Y₆GaTe₅ (C2/m, #12), titanium incorporated on the yttrium sublattice (site 1 of 2), 1 in 18
functional: r²SCAN
remark: doubtful
density of states within about 0.4 eV of the Fermi level: 0.408 states/eV per atom
net spin moment of the cell: 1.793 μB
largest spin moment on one atom: 1.624 μB

Ba3SrMg8 (R3m)
functional: HSE06
density of states within about 0.4 eV of the Fermi level: 0.764 states/eV per atom

Sc₂Cu₂Bi (P4/mbm, #127), neutral copper vacancy, 30-atom cell
functional: GAM
density of states within about 0.4 eV of the Fermi level: 0.696 states/eV per atom

Sn2GeSi2 (Imm2)
functional: r²SCAN
density of states within about 0.4 eV of the Fermi level: 0.061 states/eV per atom

Hf₂Mo₂C₃ (P1̄, #2), neutral carbon vacancy (next to 3 Hf and 3 Mo), 35-atom cell
functional: r²SCAN
density of states within about 0.4 eV of the Fermi level: 0.404 states/eV per atom

MgTi₂C (P6₃/mmc, #194), neutral titanium vacancy, 32-atom cell
functional: TM
density of states within about 0.4 eV of the Fermi level: 0.768 states/eV per atom

W4Mo3C7 (P-6m2), Hf substituting for W (site 2 of 2), 25% Hf
functional: r2SCAN+SOC
density of states within about 0.4 eV of the Fermi level: 0.298 states/eV per atom

RuNi₄Al₅ (P4/mmm, #123)
functional: optB88-vdW
density of states within about 0.4 eV of the Fermi level: 0.439 states/eV per atom

ZrFe5Ga7 (C2), neutral Ga vacancy (next to 4 Fe and 6 Ga), 26-atom cell
functional: rMS-RPBEl
density of states within about 0.4 eV of the Fermi level: 0.558 states/eV per atom
spin polarisation near the Fermi level: -15.20 %
net spin moment of the cell: 20.29 μB
largest spin moment on one atom: 2.501 μB

Ti₂Al₅ (P1̄, #2), neutral aluminum on the titanium site, 28-atom cell
functional: PBEsol
density of states within about 0.4 eV of the Fermi level: 0.582 states/eV per atom

Nb₂Pt₃ (C2/m, #12), iron incorporated on the platinum sublattice (next to 8 Nb and 4 Pt), 1 in 21
functional: r2SCAN+rVV10
density of states within about 0.4 eV of the Fermi level: 0.636 states/eV per atom

Y2SnC (R-3m), neutral C vacancy, 28-atom cell
functional: HSE06
density of states within about 0.4 eV of the Fermi level: 0.312 states/eV per atom

CaMg₈Cu₄ (C2/m, #12), neutral hydrogen interstitial defect, 26-atom cell
functional: PBEsol
density of states within about 0.4 eV of the Fermi level: 0.410 states/eV per atom

ScFe3 (R-3m), Al substituting for Fe (site 2 of 3), 11.1% Al
functional: PBEsol+SOC
density of states within about 0.4 eV of the Fermi level: 0.989 states/eV per atom
net spin moment of the cell: 13.55 μB
largest spin moment on one atom: 2.126 μB
largest orbital moment on one atom, in size: 0.048 μB

Sc₃RuCo₂Ga₃ (P31m, #157)
functional: HSE06
remark: doubtful: the run may have ended in a false, metastable or unconverged electronic or spin state
density of states within about 0.4 eV of the Fermi level: 0.611 states/eV per atom
spin polarisation near the Fermi level: -25.77 %
largest spin moment on one atom: 1.644 μB

MnCoSb (Fm3̄m, #225), bismuth incorporated on the antimony sublattice (site 1 of 2), 1 in 8
functional: r2SCAN+rVV10
density of states within about 0.4 eV of the Fermi level: 0.416 states/eV per atom
spin polarisation near the Fermi level: 22.51 %
net spin moment of the cell: 35.73 μB
largest spin moment on one atom: 4.084 μB

CaCu7O12 (Im-3), neutral O vacancy, 40-atom cell
functional: r²SCAN
density of states within about 0.4 eV of the Fermi level: 0.429 states/eV per atom

Sc2ZrCoCu2Al3 (Amm2)
functional: SG4
density of states within about 0.4 eV of the Fermi level: 0.871 states/eV per atom

Zr₃Ta₄C₇ (P1, #1), neutral carbon self-interstitial, 42-atom cell
functional: PBEsol
density of states within about 0.4 eV of the Fermi level: 0.279 states/eV per atom

TaRuP (Pnma), Fe substituting for Ru, 1 in 8
functional: r²SCAN
density of states within about 0.4 eV of the Fermi level: 0.318 states/eV per atom

SnSi₆C (P3m1, #156), germanium incorporated on the tin sublattice, 1 in 4
functional: PBEsol
remark: doubtful
density of states within about 0.4 eV of the Fermi level: 0.148 states/eV per atom

Ni₃GeSe₄ (I4̄2m, #121), neutral selenium self-interstitial, 32-atom cell
functional: HSE12s
remark: doubtful: the cells may differ in a second way, such as a distortion that only some of them made, so their differences needn't come from the stated change
density of states within about 0.4 eV of the Fermi level: 0.251 states/eV per atom

ordered HfAs₀.₅P₀.₅ (R3m, #160), neutral carbon interstitial defect, 52-atom cell
functional: TM
density of states within about 0.4 eV of the Fermi level: 0.216 states/eV per atom

Zr₃CoNiSi₃ (Amm2, #38), gold incorporated on the nickel sublattice, 1 in 6
functional: r2SCAN+rVV10
density of states within about 0.4 eV of the Fermi level: 0.624 states/eV per atom

TiRu₂NiAl₂ (P4mm, #99), cadmium incorporated on the aluminum sublattice (next to 5 Al, 4 Ni, 4 Ru and 1 Ti), 1 in 8
functional: HSE06
density of states within about 0.4 eV of the Fermi level: 0.277 states/eV per atom

gupeiite (triiron silicide), lead incorporated on the iron sublattice (next to 4 Fe and 4 Si), 1 in 24
functional: PBEsol
density of states within about 0.4 eV of the Fermi level: 0.840 states/eV per atom
spin polarisation near the Fermi level: 7.47 %
net spin moment of the cell: 37.33 μB
largest spin moment on one atom: 2.540 μB

Ta₄V₃ (P6/mmm, #191), neutral tantalum vacancy (15-fold site), 28-atom cell
functional: rev-vdW-DF2
density of states within about 0.4 eV of the Fermi level: 1.151 states/eV per atom

Zr₆CN₂ (P3̄1m, #162), neutral carbon self-interstitial, 27-atom cell
functional: PBEsol
density of states within about 0.4 eV of the Fermi level: 0.658 states/eV per atom

ZrNbAlC (P-3m1), Sn substituting for Al, 1 in 8
functional: HSE06
density of states within about 0.4 eV of the Fermi level: 0.287 states/eV per atom

Mo₂Ga₂C (P6₃/mmc, #194), aluminum incorporated on the molybdenum sublattice, 8.33% Al
functional: LDA
density of states within about 0.4 eV of the Fermi level: 0.429 states/eV per atom

VMnGaC (P3̄m1, #164)
functional: HSE06
density of states within about 0.4 eV of the Fermi level: 0.332 states/eV per atom
spin polarisation near the Fermi level: -12.85 %
largest spin moment on one atom: 2.790 μB

Nb₄VRu (P4/mmm, #123), platinum incorporated on the ruthenium sublattice, 1 in 4
functional: AM05
density of states within about 0.4 eV of the Fermi level: 0.978 states/eV per atom